Computed values

MS-PBEl gives Pt2Ag3 in R-3m a density of states within about 0.2 eV of the Fermi level of 0.372 states/eV per atom.
r2SCAN+SOC predicts that the (100) BaPd2Sb2 surface in P4/nmm (9.4 Å thick film) (remark: doubtful: it includes the strain energy of another functional's geometry) has a surface energy of 0.66 J/m2.
r2SCAN+D3(BJ) predicts that a Nb dopant on a Hf site in Y2HfO5 in C2/c (1 of 4 replaced) has a calculated widest gap near the Fermi level of 3.377 eV and a calculated gap between filled and empty levels of 0.834 eV.
DFT (PBEsol) predicts that Hg substituting for Ag (site 1 of 2) in BaAg2SnSe3Te in P1 (1 in 8) has a substitution energy of 0.33 eV.
DFT (r2SCAN) gives the (100) surface of NbFeNi2 in I4/mmm (9.0 Å film) a density of states within about 0.2 eV of the Fermi level of 0.811 states/eV per atom, a spin polarisation near the Fermi level of -21.48 % and a largest spin moment on one atom of 3.064 μB.
optB86b-vdW predicts that the (110) VNi surface in P4/mmm (10.6 Å thick film) (remark: doubtful: it includes the strain energy of another functional's geometry) has a surface energy of 2.97 J/m2.
DFT (PBEsol) gives CsRbH2BrCl3 in C2 a volume of 28.8 Å³/atom.
DFT (PBEsol) predicts that a neutral Ba vacancy in CsBa2Nb3O10 in P4/mmm (32-atom cell) (remark: doubtful: the moment doesn't fit the electron count, so bands are partly filled on this k-mesh) has a net spin moment of the cell of 1.746 μB and a largest spin moment on one atom of 0.212 μB.
HSE12s predicts that TaNi4Al5 in P4/mmm has a calculated band gap of 0.00 eV.
HSE03 gives Y substituting for Sc in ScAu in Pm-3m (1 in 16) a density of states within about 0.4 eV of the Fermi level of 0.552 states/eV per atom.
r2SCANh predicts that SnGe6Se3Te4 in Cm has a calculated widest gap near the Fermi level of 0.514 eV and a calculated gap between filled and empty levels of 0.514 eV.
PET-OMAD-S (machine-learned potential) predicts that TiIrAu in C2/m has a shear modulus (Hill average) of 67.04 GPa, a Young's modulus (Hill average) of 179.8 GPa, a Poisson's ratio (Hill average) of 0.341, a longitudinal speed of sound in a polycrystal of 4.213 km/s, a transverse speed of sound in a polycrystal of 2.068 km/s and an elastic Debye temperature of 277.7 K.
DFT (r2SCAN) predicts that the (100) surface of Nb8In in I4/mmm (19.7 Å film) has a mean distance to the nearest neighbour of 2.793 Å, a distance between the film's outermost nuclei of 18.12 Å and a shortest distance between two atoms of 2.632 Å.
DFT (PBEsol) gives a Pt dopant on a Ti site in L12 TiIr3 (1 of 8 replaced) a density of states within about 0.4 eV of the Fermi level of 0.747 states/eV per atom.
PBEsol+DMFT gives the (11-20) surface of CuZnOS in P3m1 (5.0 Å film) a calculated band gap of 0.00 eV.
r2SCAN+SOC gives a neutral vacant Y site (site 1 of 2) in Y3TaPt12 in P4/mmm (32-atom supercell, referenced to the pure elements) (remark: doubtful: it includes the strain energy of another functional's geometry) a formation energy of 5.84 eV.